Computed values

Calculations on tetragonal MnNiZn (P4mm, tetragonal) (transition: Curie) with PBE force theorem yield a paramagnetic Curie temperature θp (force theorem) of 573 K.